[RPBE] atomic Br adsorbed on bare TiN(100), coverage 0.86 per nm²: shortest bond from adsorbate Br to surface Ti = 2.59 Å
[PBE0-D3(BJ)] gaseous Sr(guan)2, guan: N,N'-diisopropyl-2-dimethylamidoguanidinato: dipole moment = 0.35 D, HOMO energy = -5.29 eV, computed HOMO-LUMO gap = 4.89 eV, zero-point energy = 1514.5 kJ/mol, standard entropy at 298 K = 844 J/(mol K), harmonic wavenumber of the strongest infrared band = 1532 cm-1
[r²SCAN] hexagonal AlN (space group P6_3mc), Ca substituting for Al at an IDB*-type inversion domain boundary on (10-10), defect charge of -1 (remark: not checked against measurements): segregation energy (on the site nearest the fault plane, negative if bound) = -0.128 eV
[rev-vdW-DF2//r2SCAN+rVV10] bare Cu(111) surface, reaction Hf(NMe2)4 → Hf(NMe2)3* + NMe2* (Hf(NMe2)4 = tetrakis(dimethylamido)hafnium) at a full inhibitor layer of pyrrole (bound by pyrrole → C4H4N* + ½ H2; 4.0 per nm²), in-plane cell area 1.48 nm² (remark: not checked against measurements; the inhibitors move aside, over an unknown barrier): transition-state energy (relative to the separated reactants) = 0.21 eV, activation barrier (from the adsorbed state) = 0.95 eV, reaction energy (from the separated reactants to the adsorbed products) = -0.63 eV
[r2SCAN+rVV10] pristine Ru(0001), C atom (in C9H9O3Ru; bonded to 3 C and Ru) of the adsorbed product of the step Ru(dmbd)(CO)3 → C9H9O3Ru* + H* (Ru(dmbd)(CO)3 dissociates at a C-H bond of one of the diene's methyls; dmbd = 2,3-dimethylbutadiene), adsorbed at a surface density of 0.99 × 10¹⁴ per cm² (remark: the product may have lower forms): shortest bond length C-C = 1.45 Å, longest bond length C-C = 1.47 Å, bond length C-Ru = 2.39 Å, height above the adsorbate-free surface's top heavy atom = 2.3 Å
[optB88-vdW//rev-vdW-DF2] H transfer to the surface, SiH2OC(CH3)(CHC(CH3)(O))* → SiHOC(CH3)(CHC(CH3)(O))* + H*, on Ni(111) (remark: the same calculation in rev-vdW-DF2 missed its lab check): activation barrier from the adsorbed reactant = 0.02 eV
[rev-vdW-DF2] H_ad on RhAl(110) (mixed Al/Rh termination), 10.6 H/nm² adlayer (8 per cell), weakest-bound atom in its most stable position, in the presence of the other adatoms: largest displacement of a host atom (in the cell, from all its H atoms together) = 0.10 Å, strain energy of the host lattice (in the cell, from all its H atoms together) = 0.36 eV
[r2SCAN+rVV10] LaCl3(10-10) surface, reaction La* + 3 Cl* + Hhfac(g) → La vacancy + LaCl2(hfac)(g) + HCl(g) at a top La atom (originally bonded to 8 Cl), 1.96 nm² slab cell (remark: this method missed its lab check on which materials etch): overall reaction energy per atom removed = 4.36 eV
[r2SCAN+rVV10] amorphous SiO2 with 4.1 OH per nm², reaction [C7H17NO2Si]H* + MoCl5 → [C7H17NO2Si]MoCl4* + HCl at a full inhibitor layer of (3-aminopropyl)triethoxysilane (bound by APTES + H* → SiC7H18NO2* + C2H6O; 1.4 per nm²), 1.45 nm² cell (remark: an unconfirmed saddle; one patch of a glass that a learned potential made; the slab has a lower form): Bader charge of the reacting N atom at the transition state = -1.18 e, Bader charge of the reacting H atom at the transition state = 0.39 e, Bader charge of the reacting Mo atom at the transition state = 2.13 e, Bader charge of the reacting Cl atom at the transition state = -0.44 e
[binary-encounter-Bethe (BEB) theory on Hartree-Fock orbitals with an ωB97M-V threshold] gaseous MoCp2, name: bis(cyclopentadienyl)molybdenum (remark: not checked against measurements; Hartree-Fock's electronic state may differ from DFT's): total electron-impact ionization cross section at 50 eV = 26.3 Å², total electron-impact ionization cross section at 70 eV = 27.6 Å², total electron-impact ionization cross section at 100 eV = 26.7 Å², total electron-impact ionization cross section at 200 eV = 21.0 Å², total electron-impact ionization cross section at 500 eV = 12.3 Å², total electron-impact ionization cross section at 1000 eV = 7.44 Å²
[harmonic transition-state theory on rev-vdW-DF2] the reaction Mo(NH2)Cl* → MoCl* + NH2* on Mo/N-terminated β-Mo2N(001) (remark: this method missed its lab check on barriers; the program warned about an electronic state): log10 of the forward rate constant in s⁻¹ (200 °C) = 1.6, log10 of the forward rate constant in s⁻¹ (300 °C) = 3.7, log10 of the forward rate constant in s⁻¹ (400 °C) = 5.3
[scalar-relativistic PBE0] Ar–Ta pair (neutral atoms, isolated), lowest state found, E(AB) − E(A) − E(B) (remark: not checked against measurements; lacks spin-orbit coupling, which matters here): interaction energy (1.6 Å apart) = 13.14 eV, interaction energy (1.8 Å apart) = 5.932 eV, interaction energy (2 Å apart) = 2.635 eV, interaction energy (2.2 Å apart) = 1.221 eV, interaction energy (2.4 Å apart) = 0.629 eV, interaction energy (2.6 Å apart) = 0.366 eV
[r²SCAN] cubic Al (space group Fm-3m), pair of substitutional manganese (replacing aluminum) and interstitial hydrogen atoms, cell with 108 lattice sites, defect–defect distance 4.36 Å, 1 bridging host atom, H 4-fold coordinated to Al (remark: not checked against measurements): binding energy (positive if they attract) = -0.004 eV
[r2SCAN+rVV10] Hf0.5Zr0.5O2 in the polar orthorhombic Pca2_1 structure with Sc replacing 6.25% of the cations and O vacancies on 1.56% (compensating) and 1.56% (uncompensated) of the O sites, stress-free, Hf15Zr15Sc2O62 SQS supercell, one configuration: mean Bader charge of Sc = 2.12 e, mean Bader charge of Hf = 2.72 e, mean Bader charge of Zr = 2.61 e, mean Bader charge of O = -1.36 e
[LC-ωPBE] Ga DB backed by three N atoms near the GaN(1-100)/SiO2 interface, 0.7 Å into the GaN from interface 1, total charge 0, reaction: Ga• + H2 → Ga-H + H (remark: one path at one site in one model; a doubtful saddle; no saddle lies above both ends; not checked against measurements): energy of the transition state relative to the neutral dangling bond alone and H2 in the gas = 1.27 eV
[PBE0-D3(BJ)] gaseous Si2H6: dipole moment = 0.00 D, HOMO energy = -8.38 eV, computed HOMO-LUMO gap = 8.18 eV, zero-point energy = 127.6 kJ/mol, standard entropy at 298 K = 274 J/(mol K)